First-principles data

At the G0W0 with spin-orbit coupling level, Cd2ZnBeS4 in I-4 shows a calculated E_gap of 3.47 eV.

At the r2SCAN+U level, Cu3Ga2IrO6 in C2/m shows a calculated E_gap of 1.17 eV.

According to HSE06, Ge5O8 in P21/c has a calculated E_gap of 3.41 eV.

According to r2SCAN, BaPtAl3 in I4mm has a calculated E_gap of 0.00 eV.

At the G0W0 with spin-orbit coupling level, AsSe2 in C2 shows a calculated E_gap of 1.86 eV.

According to HSE06, Rb2CuVSe4 in Fddd has a calculated E_gap of 1.96 eV.

According to HSE06, ZnB2O4 in I-42d has a calculated E_gap of 5.65 eV.

At the HSE06 level, Ca2SiO4 in R-3 shows a calculated E_gap of 5.60 eV.

At the r2SCAN level, TiMnCo2Sb2 in I-42d shows a calculated E_gap of 0.00 eV.

According to r2SCAN, Mo2AlB2 in I-4m2 has a calculated E_gap of 0.00 eV.

According to PBEsol, In6Hf3Zr6N13 in P2/m has a calculated E_gap of 0.00 eV.

According to HSE06, Ga2(SeO4)3 in R-3 has a calculated E_gap of 4.96 eV.